First-principles data

crystal; space group; method; result
Y3Rh4Zn; P4/mmm; DFT (r2SCAN); "yttrium 4d density of states at the Fermi energy per eV per yttrium atom 0.28; rhodium 4d density of states at the Fermi energy per eV per rhodium atom 0.27; zinc 3d density of states at the Fermi energy per eV per zinc atom 0.007"
Ba2In5P5; Pnma; r²SCAN+rVV10; "me* along b 0.27 m_e; electron m* (∥ c) 0.57 m_e; me*[100] 1.5 m_e"
FeOF; P42/m; r²SCAN+U shifted to the HSE06 gap; "photon energy hν at the 1 per micron onset of direct absorption 3.89 eV; calculated blueshift of the absorption onset from the bandgap 0.10 eV; photon energy hν at the 10 per micron onset of direct absorption 4.02 eV; linear absorption coefficient (direct transitions, 589 nm) 0.00 per μm; maximum theoretical PV efficiency for a 0.5-micrometer-thick absorber (direct absorption only) 0.1 %"
Tl2TeS8; P-1; r²SCAN+rVV10; "NN S–S separation 2.01 Å; minimum Te–S interatomic distance 2.67 Å; minimum Tl–S interatomic distance 3.04 Å"
C8H20I4N4Zn; P-1; r²SCAN+rVV10; heat of formation -0.23 eV atom⁻¹
Sc2PtP; Amm2; DFT (r2SCAN); "scandium 3d density of states at the Fermi energy per eV per scandium atom 0.49; platinum 5d density of states at the Fermi energy per eV per platinum atom 0.11; phosphorus 3p density of states at the Fermi energy per eV per phosphorus atom 0.057"
RaSrPdO2F2; I4mm; DFT (r2SCAN); DOS at the Fermi level 0.26 per eV per atom
cubic perovskite CsCaCl3; Pm-3m; r²SCAN + spin-orbit coupling; "energy separation between the VBM and the split-off band 0.063 eV; valence-band spin splitting 0.00 meV; α (VB spin splitting) 0.00 eV Å; conduction-band spin splitting 0.00 meV; conduction-band spin-splitting coefficient α 0.00 eV Å"
Ni3Sb2S2; I213; DFT (r2SCAN); "minimum Ni–S interatomic distance 2.16 Å; minimum Ni–Sb interatomic distance 2.62 Å"
Na6CuF8; I4/mmm; r²SCAN+U; magnetization 0.061 T
LaNi2Zn9; I41/amd; DFT (r2SCAN); V/N 15.0 A^3/atom
LiYCu2As2; P-3m1; DFT (r2SCAN); band center ε_4p − EF of occupied As states -3.96 eV